Simulation summary

compound & symmetry & system & method & remark & result \\
\hline
V_O filled by two H in amorphous In-Ga-Zn-O, In:Ga:Zn = 5:1:6 & - & at EF = E_CBM, against ½O2 and ½H2 & HISS & a learned potential made the glass; not checked against measurements; some of its traps are shallow in r2SCAN, and may ionise in a larger cell & site-to-site variation (standard deviation) of ΔHf for the defect with charge 0 0.42 eV \\
ordered Sc0.125Al0.875N & Cm & C-on-Sc substitution, ordered alloy & G0W0@r2SCAN + r2SCAN relaxation energies & a charge may not be stable; the host's gap may be too narrow; not converged with the cell's size; not checked against measurements & acceptor level (0/-1) above Ev 4.40 eV \\
ZnO in its bulk form & P63mc & etch reaction ZnO(s) + 2 HCl(g) + 2 PMe3(g) → ZnCl2(PMe3)2(g) + H2O(g) & ωB97M-V//r2SCAN+rVV10 & only r2SCAN+rVV10 has a lab check's verdict & ΔE_rxn per atom removed (overall reaction) -1.98 eV \\
bare Ge(100), with buckled dimers (p(2×2)) & - & Cl atom (in Cl3Hf; bonded to Hf; Cl-Hf 2.29 Å) of the adsorbed product of the step HfCl4 → HfCl3* + Cl*, coverage 0.78 per nm² & r2SCAN ΔSCF on r2SCAN+rVV10 geometries & not checked against measurements; the product may have lower forms; less sure, as electrons probably drifted into a level that the hole pulls down & ΔBE(Cl 2p3/2) vs. Cl bonded to Hf in HfCl4(g) -2.15 eV; final-state term of ΔBE(Cl 2p3/2) vs. gas-phase HfCl4 (reference Cl bonded to Hf) -1.85 eV \\
reaction Si2* → 2 Si* on Si-terminated CoSi2(111) & - & - & rev-vdW-DF2 & not checked against measurements & ΔrE for separately adsorbed species -0.39 eV \\
polar orthorhombic (Pca21) Hf0.5Zr0.5O2 with Ge on 6.25% of the cation sites & - & (111) film at +2% biaxial strain, one quasi-random Hf15Zr15Ge2O64 cell, single domain, axis 1 the long one and 3 along the polarization as counted from fluorite & DFT-LDA & not checked against measurements & e31 -2.54 C m⁻²; e32 -2.06 C m⁻²; e15 -0.44 C m⁻²; e24 0.87 C m⁻² \\
Lu-doped wurtzite GaN with Lu on 8.33% of cation sites & - & (0001) film, -2% epitaxial strain, one Ga44Lu4N48 SQS supercell & DFT (PBEsol) & the same calculation in r2SCAN+rVV10 missed its lab check & in-plane optical dielectric constant (perpendicular to c) 5.87; extraordinary component of the high-frequency dielectric tensor, E ∥ c 6.19 \\
single Ag adatom on a pseudomorphic Ag monolayer on Ru(0001) & - & - & transition-state theory on RPBE with r2SCAN+rVV10's prefactor & not checked against measurements; the added element's arrangement is assumed; only a scale, as the barrier is under 3 kT & site-to-site jump frequency per path along the easiest direction at 25 °C 4.7e+11 s⁻¹; site-to-site jump frequency per path along the easiest direction at 100 °C 5.7e+11 s⁻¹; site-to-site jump frequency per path along the easiest direction at 250 °C 7e+11 s⁻¹; site-to-site jump frequency per path along the easiest direction at 400 °C 7.9e+11 s⁻¹ \\
HBr on unpassivated, bare Rh(111) & - & coverage 1.01 per nm², reacted: split into Br (on Rh) and H (on Rh), 1 Br-H bond opened & RPBE & the same calculation in r2SCAN+rVV10 missed its lab check; other products may be lower & adsorption energy with surface reaction, referenced to the gas-phase molecule (exothermic negative) -1.57 eV \\
amorphous MoO3 with 4.1 OH/nm² (model of the native oxide on Mo) & - & reaction Hf(NMe2)4 → Hf(NMe2)3* + NMe2* (Hf(NMe2)4 = tetrakis(dimethylamido)hafnium) at a full inhibitor layer of aniline (bound by aniline + OH* → C6H6N* + H2O; 2.7 per nm²), simulation cell cross-section 1.46 nm² & HSE06-D3(BJ)//r2SCAN+rVV10 & not checked against measurements; one patch of a glass that a learned potential made & ΔE_rxn (separated reactants → adsorbed products) -1.53 eV \\
amorphous multicomponent oxide with In, Ga and Zn cations in a mole ratio of 1:1:2 & - & O atom (neighbours Ga at 1.88 Å (which has 4 O), Zn at 1.96 Å (4 O), In at 2.16 Å (4 O), Zn at 2.28 Å (4 O); 2.61 Å from the defect) at an O vacancy holding one H (charge +1; as H on metal; the missing O was bonded to 1 In, 1 Ga and 1 Zn; nearest metals Ga at 1.6 Å, In at 2.1 Å, Zn at 2.4 Å, Zn at 3.2 Å and Zn at 3.3 Å) & r2SCAN ΔSCF & not checked against measurements; a learned potential made the glass; without the cell's charged background, about 0.2 eV higher per unit of positive charge & O 1s binding energy relative to the average for oxygen in the defect-free film 0.78 eV \\
zircon-type ZrSiO4 & - & Y-on-Zr substitution, ground-state structure at each charge state q & hybrid DFT (HSE06) & the supercell may bias an open shell's anisotropy; not checked against measurements & lowest principal value of the defect elastic dipole, q = +1, Fermi energy at the valence-band maximum (expansion positive) 12.5 eV; intermediate principal component of the defect elastic dipole in charge state +1, Fermi energy at the valence-band maximum, positive for a defect that expands the host 13.6 eV; elastic dipole tensor, max. principal value (q = +1, EF at VBM, > 0 for expansion) 18.5 eV \\
a free-standing (101) film of 8 cation layers cut from polar orthorhombic (Pca21) ZrO2 & - & polar axis c, with 2 × (OH⁻ added on the positive face and H⁺ added on the negative face) per 37 Å² cell & LDA on r2SCAN+rVV10 geometries & not checked against measurements; includes the effect of the field from its faces' net charge; it may have no barrier to the lower form; only metastable & slab energy in excess of the bulk crystal and free H2O at 0 K, divided by the total area of both surfaces 1.008 J m⁻²; E_rel w.r.t. monoclinic P21/c bulk and H2O(g) at 0 K 331.7 meV per cation; total-energy change per pair of compensating surface charges, relative to the bare film, with H2O consumed (negative if favored) -2.349 eV \\
amorphous InGaZnO4 & - & Zn atom (neighbours O at 1.95, 1.96 and 2.01 Å; H at 1.64 Å; nearest metal Ga at 2.83 Å; 1.64 Å from the defect) at interstitial H (charge -1; as H on metal; nearest metals Zn at 1.7 Å, Ga at 1.7 Å, Ga at 3.1 Å, In at 3.4 Å and In at 3.4 Å) & DFT (r2SCAN) & not checked against measurements; a learned potential made the glass; usually not the lowest form at this charge; includes a lasting rearrangement of the glass; without the cell's charged background, about 0.2 eV higher per unit of positive charge; with the core hole its sign may differ & Zn 1s XPS binding energy shift (initial-state approximation) referenced to the mean of all Zn sites in the defect-free film 0.36 eV; defect-induced initial-state shift in the Zn 1s binding energy of the same atom -0.15 eV \\
amorphous HfO2 between TiN(001) electrodes with 5.2 more O per nm² & - & Hf atom (bonded to 6 O at 1.96 to 2.45 Å; 5.5 Å into the amorphous HfO2 from the electrode's outer plane) in a stack & r2SCAN ΔSCF & atoms' shifts narrowly missed their lab check; one small model of the interface; the stack has a lower, rebuilt form; the oxide's binding energies are probably too high & EB^F(Hf 4f, solid) − EB^V(Hf 4f, HfF4 gas) -8.87 eV \\
aqueous cleavage of the Si-O bond of Si(OH)3-OB(OH)3⁻ (a cluster model of borosilicate glass) by water & - & in pure water, 3 extra waters treated explicitly, associative pathway other than the most favorable one found & PBE0-D3(BJ)/SMD//B3LYP-D4 & this method missed its lab check & activation free energy at 25 °C (largest rise from the reactants or any earlier minimum) 111.9 kJ/mol \\
H3O⁺-assisted Si–N scission of Si(OSiH3)3-NHSiH3 (SiON cluster model) by HF in water & - & 3 more waters included explicitly, 1 mol dm⁻³ etchant with its components already associated, proceeds associatively & r2SCAN-D4/SMD//B3LYP-D4 & this method missed its lab check & Gibbs free energy of association of the separated reactants into the reactant complex at 25 °C 25.2 kJ/mol; Gibbs free energy of the first transition state (Si-F bond formation and 2 H transfers) relative to the separated reactants at 25 °C 40.0 kJ/mol; ΔG of the adduct intermediate with respect to the separate reactants at 25 °C -4.0 kJ/mol; Gibbs free energy change ΔG on going from the separated reactants to the second TS (Si–N scission) at 25 °C 10.4 kJ/mol; Gibbs energy ΔG of the post-reactive complex relative to the reactants at infinite separation (25 °C) -36.6 kJ/mol \\
fluorinated bixbyite In2O3(111), with 3.4 bridging F per nm², after adsorbing 1.1 HF per nm² & - & 1.78 nm² cell & rev-vdW-DF2//r2SCAN+rVV10 & a rebuilt layer, which a real surface needn't reach & vacuum level shift relative to the unmodified surface, referenced to the electrostatic potential deep in the slab -0.05 eV \\
bare Mo(110) & - & surface Mo atom (bonded to 10 Mo, and to Ta of the adsorbate; 0.1 Å above the adsorbate-free surface's top heavy atom) beside reacted Ta(NMe2)5 (split into C8H24N4Ta (on Mo) and C2H6N (on Mo)), coverage 0.89 per nm² & PBEsol ΔSCF on r2SCAN+rVV10 geometries & its lab check passed, but had no case like this; other products may be lower & Mo 3d5/2 binding energy (referenced to the Fermi level, calibrated to one measured line) 227.61 eV; Mo 3d5/2 chemical shift referenced to the substrate's own Mo 3d5/2 line -0.29 eV \\
C-type Dy2O3 & - & interstitial N atom & DFT (r2SCAN) & - & QTAIM charge of the N atom with the defect in the +3 charge state 0.41 e; QTAIM charge of the N atom with the defect in the +2 charge state 0.08 e; QTAIM charge of the N atom with the defect in the 0 charge state -0.70 e; QTAIM charge of the N atom with the defect in the -1 charge state -1.11 e \\
gaseous AlCl(NH2)⁺ & - & singlet, cation of: amidochloroaluminium & ωB97X-D3(BJ) & - & stockholder (Hirshfeld) charge on Al 1.01 e; stockholder (Hirshfeld) charge on Cl 0.00 e; Hirshfeld charge on the NH2 ligand 0.00 e \\
clean monoclinic HfO2(001) surface & - & C atom (in C2H5S; bonded to 3 H and C) of reacted EtSH (split into C2H5S (on Hf) and H (on O)), surface concentration Γ = 0.95 nm⁻² & r2SCAN ΔSCF on r2SCAN+rVV10 geometries & its lab check passed, but had no case like this; the surface is metastable, as it has a lower form; other products may be lower & C 1s core-level binding energy (CLBE, from the surface's pre-adsorption vacuum level, aligned to one measured peak) 290.19 eV \\
the gas-phase reaction SiCl2(PH3) → SiCl2 + PH3 & - & - & a collision-limit estimate on CCSD(T)//PBE0-D3(BJ) & not checked against measurements; at the collision or kT/h limit & upper-bound log10 k(p→∞) at 200 °C, with k in s⁻¹ 13.0; upper-bound log10 k(p→∞) at 300 °C, with k in s⁻¹ 13.1; upper-bound log10 k(p→∞) at 400 °C, with k in s⁻¹ 13.1 \\
two H sitting in one O vacancy of amorphous In-Zn oxide having In:Zn = 1:5 & - & n = 6 electron-trap sites, EF = E_CBM & HSE06 (relaxed in HSE06) & a learned potential made the glass; not checked against measurements & proportion of sites with equilibrium charge state +2 100 % \\